Calculated properties

Task: estimate the a collision-limit estimate on PBE0-D3(BJ) result for the gas-phase reaction [InH3]2 → 2 InH3 (remark: not checked against measurements).
Answer: upper-bound log10 k(p→∞) at 200 °C, with k in s⁻¹ 5.6, upper-bound log10 k(p→∞) at 300 °C, with k in s⁻¹ 7.4 and upper-bound log10 k(p→∞) at 400 °C, with k in s⁻¹ 8.7

Task: estimate the HISS result for H interstitial in 5:1:3 (In:Ga:Zn) amorphous In-Ga-Zn oxide (average over samples) (remark: a learned potential made the glass; not checked against measurements; some of its traps are shallow in r2SCAN, and may ionise in a larger cell).
Answer: (+1/-1) charge transition level below the conduction band minimum, between the most stable site of each charge state -0.64 eV